[GGA-PBEsol] La6AsP2Se3 (C2/m, #12), neutral interstitial helium atom, 36-atom cell: density of states within about 0.4 eV of the Fermi level = 0.387 states/eV per atom
[GGA-PBEsol] PtRh4 (I4/m): density of states within about 0.4 eV of the Fermi level = 1.451 states/eV per atom
[HSE06] Nb2GaC MAX phase (P63/mmc), Al substituting for Ga, 1 in 8: density of states within about 0.4 eV of the Fermi level = 0.310 states/eV per atom
[HSE06] Nb10Ga3Sn3 (P1, #1), neutral gallium vacancy defect (next to 2 Ga and 8 Nb), 32-atom cell: density of states within about 0.4 eV of the Fermi level = 0.502 states/eV per atom
[GGA-PBEsol] CrPt4PdP (P4/mmm, #123), substitutional nickel on the platinum site, 1 in 16: density of states within about 0.4 eV of the Fermi level = 0.709 states/eV per atom, spin polarisation near the Fermi level = 72.63 %, net spin moment of the cell = 12.77 μB, largest spin moment on one atom = 3.021 μB
[GGA-PBEsol] Pt3Cu2Al3 (P4mm, #99): density of states within about 0.4 eV of the Fermi level = 0.381 states/eV per atom
[rMS-RPBEl] Hf4C2SbTe (P-6m2): density of states within about 0.4 eV of the Fermi level = 0.324 states/eV per atom
[vdW-DF2] PdZn7 (Fm-3m, #225), neutral zinc vacancy defect (next to 2 Pd and 10 Zn), 32-atom cell: density of states within about 0.4 eV of the Fermi level = 0.263 states/eV per atom
[r2SCAN+SOC] TiTa2 (I4/mmm): density of states within about 0.4 eV of the Fermi level = 1.546 states/eV per atom
[r²SCAN] RuFeIr4 (Pmmm, #47), neutral antisite ruthenium on the iridium sublattice (next to 4 Fe, 7 Ir and 1 Ru), 36-atom cell: density of states within about 0.4 eV of the Fermi level = 0.941 states/eV per atom, spin polarisation near the Fermi level = -2.59 %, net spin moment of the cell = 15.74 μB, largest spin moment on one atom = 3.047 μB
[r²SCAN] ordered Sr0.375Ca0.625 (Cmmm, #65), substitutional lanthanum on the calcium site (site 2 of 3), 1 in 20: density of states within about 0.4 eV of the Fermi level = 1.193 states/eV per atom
[SOGGA] A15 Nb3Ge (Pm-3n), Li substituting for Nb, 1 in 24: density of states within about 0.4 eV of the Fermi level = 0.924 states/eV per atom
[HSE06] BaMgAgGe2 (I-4m2, #119), substitutional indium on the germanium site, 1 in 18: density of states within about 0.4 eV of the Fermi level = 0.234 states/eV per atom
[r2SCAN+SOC] Mo3Co3Al2 (R32, #155): density of states within about 0.4 eV of the Fermi level = 0.851 states/eV per atom
[LDA] CaAgZnSi2 (I-4m2, #119): density of states within about 0.4 eV of the Fermi level = 0.201 states/eV per atom
[AM05] YB (R-3m, #166), neutral boron vacancy defect, 28-atom cell: density of states within about 0.4 eV of the Fermi level = 0.750 states/eV per atom
[BEEF-vdW] Zr2TiCo2Si3 (Cmc2_1, #36): density of states within about 0.4 eV of the Fermi level = 0.798 states/eV per atom
[GGA-PBEsol] CuAg (Pmma): density of states within about 0.4 eV of the Fermi level = 0.321 states/eV per atom, energy of mixing from Ag and Cu in the P63/mmc structure = 91.80 meV/atom
[GGA-PBEsol] CaIr2In7 (I4/mmm, #139), neutral iridium vacancy defect, 30-atom cell: density of states within about 0.4 eV of the Fermi level = 0.470 states/eV per atom
[GGA-PBEsol] NpRh2Ge2 (I4/mmm, #139): density of states within about 0.4 eV of the Fermi level = 1.659 states/eV per atom, spin polarisation near the Fermi level = 69.88 %, largest spin moment on one atom = 3.631 μB
[TM] PtSi2 (Fm-3m, #225): density of states within about 0.4 eV of the Fermi level = 0.324 states/eV per atom
[r²SCAN] Ca3Mg7Zn2 (C2/m): density of states within about 0.4 eV of the Fermi level = 0.553 states/eV per atom
[r2SCAN+rVV10] SnPtSe4 (P-3m1, #164): density of states within about 0.4 eV of the Fermi level = 0.153 states/eV per atom
[GGA-PBEsol] SrZrCu10 (Pmmm, #47), neutral interstitial hydrogen atom, 24-atom cell: density of states within about 0.4 eV of the Fermi level = 0.500 states/eV per atom
[HISS] Pd5Sn2 (C2/c), In substituting for Sn, 1 in 8: density of states within about 0.4 eV of the Fermi level = 0.258 states/eV per atom
[GGA-PBEsol] trisilver tetroxide (Ag3O4) (P2_1/c, #14): density of states within about 0.4 eV of the Fermi level = 0.437 states/eV per atom
[SOGGA] InAl2C (P6_3/mmc, #194): density of states within about 0.4 eV of the Fermi level = 0.176 states/eV per atom
[GGA-PBEsol] rock-salt ScS (Fm-3m), Te substituting for S, 1 in 16: density of states within about 0.4 eV of the Fermi level = 0.532 states/eV per atom
[HSE06] NbAu2 (P6/mmm, #191), substitutional platinum on the gold site, 8.33% Pt: density of states within about 0.4 eV of the Fermi level = 0.244 states/eV per atom
[GAM] D0c Pt3Al, substitutional palladium on the aluminum site, 25% Pd: density of states within about 0.4 eV of the Fermi level = 0.968 states/eV per atom
[SOGGA] HfTa2Te6 (C2/m, #12): density of states within about 0.4 eV of the Fermi level = 0.530 states/eV per atom
[rMS-RPBEl] BaPtIn3 (P4/nmm): density of states within about 0.4 eV of the Fermi level = 0.488 states/eV per atom